First-principles data

Compound & Space group & Case & Theory & Remark & Result \\
\hline
Nb6Mg3O11 & No. 164 & Ag_Nb defect, 1 in every 12 substituted & r²SCAN & - & a 6.069 Å; unit cell dimension c 7.466 Å; mean dopant–neighbour distance over the 5 closest atoms 2.392 Å; per-atom volume change ΔV/V_0 0.790 % \\
ordered PtSSe0.5Te0.5 & No. 156 & - & r²SCAN+D3(BJ) & - & a 3.708 Å; unit cell dimension c 20.99 Å \\
Cu2AgPS4 & No. 121 & Mn_Cu defect, 1 in every 8 substituted & r²SCAN & - & a 5.514 Å; unit cell dimension c 9.802 Å; mean dopant–neighbour distance over the 4 closest atoms 2.341 Å; per-atom volume change ΔV/V_0 1.110 % \\
Al4Cu3PtLa2 & No. 21 & - & r²SCAN & - & a 6.026 Å; lattice parameter b 6.064 Å; unit cell dimension c 10.33 Å \\
GaIn2Mg5 & No. 12 & - & r²SCAN & - & a 6.325 Å; lattice parameter b 6.325 Å; unit cell dimension c 9.136 Å \\
Pt2IrLa3 & No. 12 & Fe_Pt defect (site 1 of 2), 1 in every 12 substituted & r²SCAN & - & a 13.85 Å; lattice parameter b 4.611 Å; unit cell dimension c 9.820 Å; mean dopant–neighbour distance over the 8 closest atoms 2.956 Å; per-atom volume change ΔV/V_0 0.022 % \\
InScYN3 & No. 59 & Sn_In defect, 1 in every 8 substituted & r²SCAN & - & a 3.306 Å; lattice parameter b 4.730 Å; unit cell dimension c 9.883 Å; mean dopant–neighbour distance over the 6 closest atoms 2.285 Å; per-atom volume change ΔV/V_0 -0.195 % \\
γ2-Al8Mn5 & No. 160 & Ir_Al defect (next to 9 Al and 3 Mn), 1 in every 16 substituted & r²SCAN & doubtful: the cells may be in different spin or electronic states, so their differences needn't come from the stated change & a 12.63 Å; unit cell dimension c 7.977 Å; mean dopant–neighbour distance over the 12 closest atoms 2.634 Å; per-atom volume change ΔV/V_0 -1.334 % \\
BaIn4Ge2 & P42/mnm & Si substituting for Ge, 1 in 8 & r²SCAN & - & a 9.135 Å; unit cell dimension c 4.517 Å; mean dopant–neighbour distance over the 6 closest atoms 2.900 Å; per-atom volume change ΔV/V_0 -0.515 % \\
NbLaBa2O6 & No. 12 & Pb_Nb defect, 1 in every 4 substituted & r²SCAN & - & a 10.59 Å; lattice parameter b 6.120 Å; unit cell dimension c 6.200 Å; mean dopant–neighbour distance over the 6 closest atoms 2.143 Å; per-atom volume change ΔV/V_0 1.499 % \\
Ru5MoW2Ta2 & No. 10 & - & r²SCAN & - & a 6.916 Å; lattice parameter b 2.968 Å; unit cell dimension c 7.462 Å \\
Cu & Fm-3m & Co substituting for Cu, 3.7% Co & r²SCAN & - & a 3.583 Å; mean dopant–neighbour distance over the 12 closest atoms 2.534 Å; per-atom volume change ΔV/V_0 0.246 % \\
CoFeVTi & No. 216 & Nb_Ti defect, 1 in every 8 substituted & r²SCAN & doubtful & a 5.879 Å; mean dopant–neighbour distance over the 8 closest atoms 2.593 Å; per-atom volume change ΔV/V_0 0.610 % \\
GeSi3C & R-3m & - & r²SCAN & - & a 3.623 Å; unit cell dimension c 45.23 Å; calculated density 3.272 g/cm3; average nearest-neighbor distance 2.112 Å; smallest interatomic separation 1.538 Å \\
HfTi2NbN4 & P4mm & Cr substituting for Ti (site 1 of 2), 1 in 8 & PBEsol & - & a 3.071 Å; unit cell dimension c 8.624 Å; mean dopant–neighbour distance over the 6 closest atoms 2.121 Å; per-atom volume change ΔV/V_0 -0.477 % \\
In2CdO4 & No. 141 & Te_Cd defect, 1 in every 4 substituted & r²SCAN & - & a 6.565 Å; unit cell dimension c 9.273 Å; mean dopant–neighbour distance over the 4 closest atoms 2.376 Å; per-atom volume change ΔV/V_0 2.634 % \\
RuTi3 & No. 71 & - & r²SCAN & - & a 3.099 Å; lattice parameter b 4.484 Å; unit cell dimension c 9.024 Å; calculated density 6.480 g/cm3; average nearest-neighbor distance 2.613 Å; smallest interatomic separation 2.575 Å \\
Rh4BaSi4 & No. 87 & - & r²SCAN & - & a 8.726 Å; unit cell dimension c 4.118 Å \\
Al2Hf5N3 & No. 166 & Ga_Al defect, 1 in every 8 substituted & r²SCAN & - & a 3.177 Å; unit cell dimension c 50.72 Å; mean dopant–neighbour distance over the 12 closest atoms 3.042 Å; per-atom volume change ΔV/V_0 -0.163 % \\
NbTi5C3 & No. 12 & Hf_Ti defect (site 2 of 4), 1 in every 20 substituted & r²SCAN & - & a 9.580 Å; lattice parameter b 7.101 Å; unit cell dimension c 7.874 Å; mean dopant–neighbour distance over the 3 closest atoms 2.224 Å; per-atom volume change ΔV/V_0 0.960 % \\
TiNbF6 & Fm-3m & - & r²SCAN & - & a 8.047 Å \\
ZnAu2MgBa & No. 5 & - & r²SCAN & - & a 6.271 Å; lattice parameter b 18.66 Å; unit cell dimension c 6.882 Å; calculated density 8.617 g/cm3; average nearest-neighbor distance 2.833 Å; cell angle beta (conventional cell) 116.9 deg \\
Al2GaSc4N7 & No. 8 & - & r²SCAN & - & a 13.47 Å; lattice parameter b 3.071 Å; unit cell dimension c 7.537 Å \\
CoBaSO & No. 11 & - & HSE06 & - & a 3.992 Å; lattice parameter b 6.099 Å; unit cell dimension c 6.705 Å \\
Ga2MgCa & No. 225 & - & r²SCAN & - & a 6.966 Å; calculated density 4.004 g/cm3; average nearest-neighbor distance 3.017 Å; smallest interatomic separation 3.017 Å \\
Ba2F2BrI & No. 99 & S_Br defect, 1 in every 4 substituted & HSE06 & - & a 4.524 Å; unit cell dimension c 8.245 Å; mean dopant–neighbour distance over the 8 closest atoms 3.315 Å; per-atom volume change ΔV/V_0 0.108 % \\
ordered In0.625Ga0.375P & No. 8 & - & r²SCAN & - & a 7.022 Å; lattice parameter b 4.055 Å; unit cell dimension c 26.70 Å \\
Cr3WNb4N4 & No. 99 & - & r²SCAN & - & a 3.029 Å; unit cell dimension c 14.97 Å \\
CoO2 & - & Ni_Co defect in a sheet, 1 in every 12 substituted & r²SCAN & - & a 2.777 Å; height difference Δz between the highest and lowest atoms 1.872 Å; mean dopant–neighbour distance over the 6 closest atoms 1.862 Å; relative change in area per atom 0.054 % \\
Ga3Pd2Sr & No. 191 & Zr_Sr defect, 25% Zr doping & r²SCAN & - & a 5.424 Å; unit cell dimension c 4.233 Å; mean dopant–neighbour distance over the 18 closest atoms 3.275 Å; per-atom volume change ΔV/V_0 -3.528 % \\
AlIn5NP5 & No. 1 & O_N defect, 1 in every 4 substituted & r²SCAN & - & a 4.059 Å; lattice parameter b 6.960 Å; unit cell dimension c 10.63 Å; mean dopant–neighbour distance over the 4 closest atoms 2.482 Å; per-atom volume change ΔV/V_0 1.025 % \\
Pt3Fe & No. 123 & Sn_Fe defect, 1 in every 8 substituted & r²SCAN & - & a 3.915 Å; unit cell dimension c 3.879 Å; mean dopant–neighbour distance over the 12 closest atoms 2.810 Å; per-atom volume change ΔV/V_0 1.459 % \\